Computed values

Q: What does r2SCAN+rVV10 give for GdScO₃ crystallizing in the ilmenite structure type (fully relaxed, space group R3̄) (remark: not checked against measurements; the ilmenite-type cell's phonons weren't tested)?
A: The mean bond length of Gd is 2.294 Å, the effective coordination number of Gd is 5.8, the mean bond length of Sc is 2.126 Å and the effective coordination number of Sc is 5.9.

Task: estimate the LAK on r2SCAN geometries result for an O atom (bonded to 1 In, 1 Ga and 1 Zn at 1.80 to 2.14 Å) in amorphous InGaZnO4 of low density (5.53 g/cm³) (defect-free, quenched sample 1) (remark: such values missed their lab check; a learned potential made the glass).
Answer: quadrupole coupling C_Q of ¹⁷O 4.66 MHz